Computed values

Formula & Symmetry & Case & Method & Remark & Result \\
\hline
aq. reaction producing PH2Cl + GaCl(OH)2(H2O) from Cl2 + Ga(OH)2(PH2)(H2O) & - & in pure water, 1 M undissociated molecules, continuum solvation only & PBE0-D3(BJ)/SMD//B3LYP-D4 & checked against only a few measurements & Gibbs energy of reaction at 25 °C -262.8 kJ/mol \\
gas-phase dissociative ionization e⁻ + CoMe(CO) → Co(CO) + CH3⁺ + 2 e⁻ & - & - & CCSD(T)//ωB97X-D3(BJ) & not checked against measurements & thermochemical threshold energy at 0 K 12.62 eV \\
Al(CH3CH(CH2)CH3)3Cl* → Al(CH3CH(CH2)CH3)2Cl* + CH3CH(CH2)CH3* on the Al/Co-terminated CoAl(110) surface & - & - & r2SCAN+rVV10//rev-vdW-DF2 & the same calculation in rev-vdW-DF2 missed its lab check; an earlier saddle may be higher; the slab's lower magnetic state isn't used & activation barrier from the adsorbed reactant 0.45 eV \\
gas-phase dissociative ionization e⁻ + MgMe(OH) → Mg(OH) + CH3⁺ + 2 e⁻ & - & - & PBE0-D3(BJ)//ωB97X-D3(BJ) & not checked against measurements & thermochemical threshold energy at 0 K 12.58 eV \\
silanol-terminated SiO2(101) in the α-cristobalite structure, αOH = 4.9 OH/nm² (single silanols only) & - & reaction O-InMe2* + NH3 → O-InMe(NH2)* + CH4 (co-reactant's ligand exchange; following O-H* + InMe3 → O-InMe2* + CH4; the grafted In is bonded to one O and one OH of the surface), surface supercell of 1.63 nm² & r2SCAN+rVV10 & - & Bader charge of the reacting O atom at the transition state -1.54 e; Bader charge of the reacting In atom at the transition state 1.65 e; Bader charge of the reacting C atom at the transition state -0.45 e; Bader charge of the reacting N atom at the transition state -1.16 e \\
Na–Ag pair (neutral atoms, isolated) & - & ΔE = E_pair − ΣE_atom, lowest electronic state identified & scalar-relativistic LDA & not checked against measurements & interaction energy (0.2 Å apart) 9465.4 eV; interaction energy (0.25 Å apart) 5810.6 eV; interaction energy (0.3 Å apart) 3805.0 eV; interaction energy (0.35 Å apart) 2637.8 eV; interaction energy (0.4 Å apart) 1897.5 eV; interaction energy (0.45 Å apart) 1374.6 eV \\
amorphous SiN:H containing 20 at.% hydrogen (modeled as Si44N62H26) & - & one Xe atom, energetically preferred site in one glass model, centered 2.13 Å from the nearest atom of the unperturbed network, closest approach Xe–H at 2.40 Å, guest at rest & r2SCAN+rVV10 & the glass is a bond-switching model & harmonic wavenumber of the guest with the glass held still (highest mode) 110 cm-1; harmonic wavenumber of the guest with the glass held still (2nd highest mode) 110 cm-1; harmonic wavenumber of the guest with the glass held still (3rd highest mode) 70 cm-1 \\
non-crystalline In-Zn oxide of metal composition In:Zn = 5:1 & - & In atom (bonded to 5 O; 3.24 Å from the defect) at an O vacancy (charge +2; the missing O was bonded to 2 In and 1 Zn; nearest metals In at 1.9 Å, Zn at 2.0 Å, In at 2.2 Å, In at 3.0 Å and In at 3.2 Å) & LAK on r2SCAN geometries & such values missed their lab check, which had only other elements; a learned potential made the glass; the structure isn't a minimum in HSE06 & quadrupole coupling C_Q of ¹¹⁵In 201 MHz \\
hexagonal La2O3 & P-3m1 & vacant O site, charge -2, spin 1, on the O site with 4 La at a mean 2.39 Å, about C3v symmetry, nucleus: O with 4 La at 2.35 to 2.48 Å, 7.78 Å from the atom with the most spin & r2SCAN on HSE06 geometries & - & quadrupole coupling eQVzz/h of ¹⁷O -0.50 MHz; net spin on the atom (in its Voronoi cell) -0.003 electrons \\
reaction Ti(CH3CH(CH3)O)2(NH3)* → Ti(CH3CH(CH3)OH)(CH3CH(CH3)O)(NH2)* on N/Ti-terminated TiN(100) & - & - & optB88-vdW//rev-vdW-DF2 & the same calculation in rev-vdW-DF2 missed its lab check & activation barrier from the adsorbed reactant 1.10 eV \\
InGaZnO4 in the amorphous state & - & O vacancy (charge +1; the missing O was bonded to 2 Ga and 1 Zn; nearest metals Ga at 1.7 Å, Zn at 1.9 Å, In at 2.8 Å, Ga at 2.8 Å and In at 3.4 Å) & LAK on r2SCAN geometries & not checked against measurements; a learned potential made the glass; this form is never the stable one in HSE06 & standard deviation of the whole ESR pattern from In, Ga and H hyperfine splittings 61.8 mT; standard deviation of the whole ESR pattern from In, Ga and H hyperfine splittings (without the nucleus that adds most) 15.6 mT; participation ratio of the spin (as a share of a cell of about 170 atoms) 0.045 \\
pseudomorphic Pb/Nb(100) & - & 1 ML film & r2SCAN+rVV10 & - & work function 4.29 eV; shortest distance from the first layer to substrate Nb 3.10 Å; Bader charge per atom of the first layer -0.27 e; magnitude of the top layer's Hirshfeld spin moment per atom 0.00 μB \\
loss of one H atom from adsorbed Hf(NH2)Cl4 to the Hf/N-terminated HfN(100) surface, leaving Hf(NH)Cl4* and H* & - & - & RPBE//rev-vdW-DF2 & this method puts whole depositions too far uphill; the program warned about an electronic state & reaction energy (each species adsorbed separately) -0.34 eV \\
uncovered (0001) face of ruthenium & - & C atom (bonded to 3 H and F) of intact adsorbed CH3F, coverage = 0.99/nm2 & RPBE ΔSCF on r2SCAN+rVV10 geometries & not checked against measurements & core-level C 1s binding-energy shift (relative to C bonded to 3 H and F in gaseous CH3F, after adding the adsorbate-free surface's work function) -2.00 eV \\
gaseous SiCl2I2 & - & name: dichlorodiiodosilane & binary-encounter-Bethe (BEB) theory on Hartree-Fock orbitals with an ωB97M-V threshold & not checked against measurements & total electron-impact ionization cross section at 70 eV 18.1 Å²; total electron-impact ionization cross section at 100 eV 16.9 Å²; total electron-impact ionization cross section at 200 eV 12.6 Å²; total electron-impact ionization cross section at 500 eV 7.02 Å²; total electron-impact ionization cross section at 1000 eV 4.16 Å² \\
MoS2 & P63/mmc & 2H polytype, in tension along [2-1-10], other stresses relaxed & r2SCAN+rVV10 & the structure may change to another form before the highest stress & strain energy (at 15.3% tensile strain) 181.2 meV/atom; strain energy (at 15.6% tensile strain) 185.7 meV/atom; strain energy (at 15.9% tensile strain) 191.3 meV/atom; strain energy (at 16.2% tensile strain) 196.9 meV/atom; strain energy (at 16.9% tensile strain) 208.2 meV/atom; strain energy (at 17.5% tensile strain) 219.4 meV/atom \\